Formula & Space group & Method & Energy of formation [eV per atom] \\
\hline
AlPdCa & P4/nmm & PET-MAD-S 1.6 (machine-learned potential) & -0.73 \\
CuRbSeTe$_2$ & C2/c & DFT-PBEsol & -0.36 \\